Calculations on one impact of a neutral 25 eV Ar atom on Si(111) surface terminated by one H per top-layer Si, after replacement of 7.8 per nm² of the H by F (incident along the surface normal, aim point 0.1 Å from the topmost Si, trajectory 0.10 Å from F (1.6 Å above the top) and 0.10 Å from a top Si, T = 0 K, depth measured down from the topmost host atom (negative above)) with r2SCAN molecular dynamics (remark: one trajectory, not a mean) yield a projectile depth after 1.2 fs of -4.83 Å, a projectile depth after 7.1 fs of -4.18 Å, a projectile depth after 13 fs of -3.54 Å, a projectile depth after 20.5 fs of -2.86 Å, a projectile depth after 21.9 fs of -2.78 Å and a projectile depth after 51.2 fs of -2.59 Å.